We ran optB88-vdW//r2SCAN+rVV10 on ethanol adsorbed on a-Ta2O5 (4.7 OH/nm²) (1.27 nm² cell) (remark: not checked against measurements; one patch of a glass that a learned potential made; the slab has a lower form) and found that its non-dissociative adsorption energy (negative if bound) is -1.24 eV.
We ran PBEsol + transition-state theory with r2SCAN vibrations on an adsorbed Al atom on the mixed Al–Sc termination of L1_2-ordered Al3Sc(100) (ideal cut, lowest-energy termination) (remark: the same calculation in r2SCAN missed its lab check on pure metals' adatoms) and found that its log10 of the defect diffusion coefficient in cm²/s at 300 °C is -3.7, its log10(δD_s / cm³ s⁻¹) at 100 °C, stoichiometric crystal is -28.9, its log10(δD_s / cm³ s⁻¹) at 300 °C, stoichiometric crystal is -21.8 and its log10(δD_s / cm³ s⁻¹) at 400 °C, stoichiometric crystal is -19.8.
We ran HSE06 at r2SCAN's lattice on C on Si's site next to Sn on Si's site in diamond cubic Si (Fd-3m) (charge 0, C3v symmetry) and found that its average distance between the defect C and its 3 neighbouring Si atoms in a supercell of 64 lattice sites sampled at a single k-point is 1.985 Å.
We ran HSE06 ΔSCF on r2SCAN geometries on the Zr_{Zn} defect in ZnO (charge +2, atom: Zn with 4 O at 1.93 to 2.08 Å, 3.3 Å from the defect) (remark: such values missed their lab check, which had only other elements) and found that its EB(Zn 2p) − EB(Zn 2p, perfect crystal) is 1.07 eV.
We ran RPBE on r2SCAN+rVV10 geometries on one potassium atom on free-standing monolayer 1H-MoTe2 with oxygen in place of one tellurium of the upper face (remark: not checked against measurements) and found that its penetration barrier from above, relative to the landing site is 5.12 eV and its energy barrier for penetration through the sheet from below, measured from the landing site is 4.60 eV.
We ran LAK on r2SCAN geometries on an O atom (bonded to 1 In and 2 Ga at 1.80 to 2.16 Å) in amorphous phase of In-Ga-Zn-O with 1:2:1 cation stoichiometry (defect-free, quenched sample 4) (remark: such values missed their lab check; a learned potential made the glass) and found that its nuclear quadrupole coupling constant C_Q of ¹⁷O is 5.96 MHz.
When gaseous SnClBr2 (name: dibromochlorotin) is calculated with ωB97M-V//ωB97X-D3(BJ) (remark: not checked against measurements), the VIE is 9.27 eV, the AIE is 8.38 eV, the vertical electron affinity is 3.29 eV, the adiabatic electron affinity (AEA) is 4.04 eV and the VDE of the anion is 4.45 eV.
We ran HSE06 on r2SCAN geometries on an H atom (neighbours Zn at 1.75 Å (which has 4 O), In at 1.95 Å (5 O); nearest O at 2.62 and 2.65 Å) at interstitial H (charge -1; as H on metal; nearest metals Zn at 1.8 Å, In at 1.9 Å, Ga at 2.6 Å, Zn at 2.7 Å and Ga at 3.4 Å) in a-InGaZnO4 (low density, 5.53 g/cc) (remark: such values missed their lab check, which had only other elements; a learned potential made the glass; usually not the lowest form at this charge) and found that its ²H quadrupole coupling constant C_Q is 0.063 MHz and its η (EFG) is 0.09.
When AlN (wurtzite), Mg content 25% and Zr content 25% of cation sites (stress-free, one quasi-random Al24Mg12Zr12N48 cell, uniform polarization reversal through the layered hexagonal structure) is calculated with r2SCAN+rVV10, the mean anion displacement between the two polarization states, relative to the cations is 0.993 Å and the effective charge per anion over the polarization reversal path is -3.00 e.
We ran DD-RSH-CAM on the Ti_{i} defect in sinoite (Si2ON2) (remark: a lower state may be missing; less sure for a partly filled d or f shell; the host's gap may be too wide; the guest may have taken a host atom's site; this method missed its lab check) and found that its trap level Et − Ev (1-/2-) is 6.39 eV and its trap depth Ec − Et (1-/2-) is 1.72 eV.
When the O_{i} defect in C-type Y2O3 (charge +1, spin 1/2, about C1 symmetry, nucleus: O with 1 O at 1.32 Å and 3 Y at 2.31 to 2.60 Å, 1.32 Å from the atom with the most spin) is calculated with r2SCAN on HSE06 geometries (remark: in a test radical the isotropic part was over 25% off the all-electron value), the ¹⁷O A_iso is -45.9 MHz and the axial component of the ¹⁷O hyperfine tensor, (A∥ − A_iso)/2 is -63.1 MHz.
When the reaction O-H* + MoO2Cl2 → O-MoO2Cl* + HCl at a full inhibitor layer of acetylacetone (enol) (bound by Hacac + OH* → C5H7O2* + H2O; 3.0 per nm²) on hydroxylated monoclinic ZrO2(-111), with 4.5 bridging OH per nm² (1.33 nm² cell, gas at 10 Pa) is calculated with transition-state theory on rev-vdW-DF2//r2SCAN+rVV10 (remark: not checked against measurements; with estimated vibrations), the log10 of the net turnover frequency in s⁻¹ at 250 °C, neglecting competing reactions is -7.2, the log10 of the net turnover frequency in s⁻¹ at 400 °C, neglecting competing reactions is -6.0 and the log10 of the net turnover frequency in s⁻¹ at 550 °C, neglecting competing reactions is -5.1.
When the reaction [Ni(H2O)6]²⁺ + CH2N5⁻ ⇌ [Ni(CH2N5)(H2O)5]⁺ + H2O in aqueous solution (ligand, in any protonation state: 5-aminotetrazolate) is calculated with ωB97M-V/SMD//B3LYP-D4 with no outer waters (remark: this method missed its lab check; the method's mean absolute error on like measurements is 8.1 log units), the log10 K_assoc at T = 25 °C is 6.4 and the standard Gibbs free energy of reaction at 25 °C is -36.4 kJ/mol.
We ran transition-state theory on r2SCAN+rVV10 on the reaction Hf(NMe2)4 → C8H23HfN4* + H* (by C-H scission; Hf(NMe2)4 = tetrakis(dimethylamido)hafnium) at a full inhibitor layer of hexafluoroacetylacetone (enol) (bound by Hhfac → C5HO2F6* + ½ H2; 2.7 per nm²), less one molecule per cell, on clean (111) facet of Cu (1.48 nm² cell, gas at 10 Pa) (remark: not checked against measurements; an unconfirmed saddle; the inhibitors move aside, over an unknown barrier; with estimated vibrations) and found that its Arrhenius activation energy of the reaction from the adsorbed state at 250 °C is 0.51 eV, its log10 of the prefactor of the reaction from the adsorbed state in s⁻¹ at 250 °C is 9.9, its log10 of the rate constant from the adsorbed state in s⁻¹ at 250 °C is 5.0 and its base-10 logarithm of the reactive sticking coefficient, 250 °C is -4.0.
We ran r2SCAN+rVV10 on a short-circuited capacitor of tetragonal P4mm KNbO3(001) with VN(001) electrodes (17 cation planes thick, ending in KO, rock-salt VN strained to fit the film, abrupt single-domain model, polarity named as it started, planes counted from the interface that the polarization points away from) (remark: not checked against measurements; the film lost most of its polarization as it relaxed) and found that its polar cation–anion offset (out of plane, cation plane no. 13) is -0.10 Å, its polar cation–anion offset (out of plane, cation plane no. 14) is -0.18 Å, its polar cation–anion offset (out of plane, cation plane no. 15) is -0.16 Å, its polar cation–anion offset (out of plane, cation plane no. 16) is -0.25 Å and its polar cation–anion offset (out of plane, cation plane no. 17) is -0.50 Å.
We ran rev-vdW-DF2//r2SCAN+rVV10 on an inhibitor layer of benzaldehyde (bound by benzaldehyde → C7H5O* + ½ H2) on clean (110) facet of Mo (1.54 nm² cell) (remark: r2SCAN+rVV10 missed its lab check on layers' densities and losses) and found that its saturation coverage, until sites run out or further molecules gain over 2.0 eV less than the first is 2.0 molecules per nm².
When the Ga_{Sn} defect in tetragonal rutile SnO2 (charge -1, no free-carrier scattering, 1e20 defects/cm³) is calculated with r2SCAN + T-matrix and Boltzmann transport (remark: this method missed its lab check on dopants that give free carriers; the defect's scattering is probably a little low), the average inverse relaxation time for phonon-defect scattering at 1.5 THz is 0.39 ns⁻¹, the average inverse relaxation time for phonon-defect scattering at 2 THz is 1.2 ns⁻¹, the average inverse relaxation time for phonon-defect scattering at 3 THz is 7.0 ns⁻¹, the average inverse relaxation time for phonon-defect scattering at 4 THz is 28 ns⁻¹, the average inverse relaxation time for phonon-defect scattering at 6 THz is 17 ns⁻¹ and the average inverse relaxation time for phonon-defect scattering at 8 THz is 26 ns⁻¹.
When a vacancy of N in beta-Si3N4 (P63/m) (charge -2, spin 1/2, on the N site with 3 Si at a mean 1.74 Å, about Cs symmetry, nucleus: N with 3 Si at 1.73 to 1.74 Å, 3.4 Å from the atom with the most spin, mean of 2 alike) is calculated with r2SCAN on HSE06 geometries (remark: in a test radical the isotropic part was over 25% off the all-electron value), the isotropic ¹⁴N hfcc is 3.05 MHz and the ¹⁴N anisotropic hyperfine constant b (A∥ = a + 2b) is 0.68 MHz.
When gas-phase SiHFClBr fragmenting into SiHFBr and atomic chlorine is calculated with PBE0-D3(BJ)//ωB97X-D3(BJ) (remark: not checked against measurements), the BDE(0 K) is 4.70 eV.
When the reaction PH* → H* + P* on Mo/N-terminated β-Mo2N(001) is calculated with optB88-vdW//rev-vdW-DF2 (remark: the same calculation in rev-vdW-DF2 missed its lab check; the program warned about an electronic state; the saddle is mainly another motion than the bond's breaking), the activation energy from the adsorbed reactant is 0.30 eV.
We ran r2SCAN on the Σ99 (771)[1-10] symmetric tilt grain boundary in diamond-cubic C (remark: not checked against measurements) and found that its bulk cleavage energy on the grain boundary planes is 10.27 J/m².
We ran r2SCAN+rVV10 on TiO2 (rutile) ((101) film at -1% biaxial strain, space group P21/c) (remark: not checked against measurements) and found that its average Ti bond length is 1.948 Å, its shortest nearest-neighbour bond length at Ti sites is 1.938 Å, its CN_eff(Ti) is 6, its maximum Ti displacement from the ideal position is 0.00 Å and its maximum O displacement from the ideal position is 0.01 Å.
When the gas-phase dissociative ionization e⁻ + MoCl(CO)3 → Mo(CO)3⁺ + Cl + 2 e⁻ is calculated with CCSD(T)//ωB97X-D3(BJ) (remark: not checked against measurements), the reaction threshold energy from thermochemistry at 0 K is 11.67 eV.
We ran r2SCAN on a Ga atom (bonded to 4 O; 4.00 Å from the defect) at an O vacancy holding two H (charge +2; as one H on metal and a hydroxyl; the missing O was bonded to 3 In and 1 Ga; nearest metals In at 2.1 Å, Ga at 2.1 Å, In at 2.4 Å, In at 2.6 Å and In at 3.3 Å) in amorphous ternary oxide containing indium and gallium in a mole ratio of 2 to 1 (remark: such values missed their lab check; a learned potential made the glass) and found that its ⁷¹Ga quadrupole coupling C_Q (eQV_zz/h) is 8.8 MHz and its η (EFG) is 0.86.